First-principles data

* Mo3N2 (10-11) surface (No. 166), thickness t = 9.8 Å: mBEEF work function 4.44 eV
* LiGdO2 (No. 62): DFT (PBEsol) largest spin moment on one atom 6.774 μB
* V5S4 (I4/m), I substituting for S, 1 in 12: HSE06 hybrid DFT substitution energy 3.49 eV
* HfSn2GeO8 (No. 71), neutral antisite Ge on the Sn sublattice (Ge_Sn), cell size N_atoms = 24: DFT (PBEsol) median energy of the optical transitions 7.955 eV